First-principles data

At the GGA-PBEsol level, a platinum atom occupying an iridium lattice site (Pt_Ir) in TiIrCuAl [F-43m] (site fraction 1/8) shows an energy of substitution of -0.33 eV.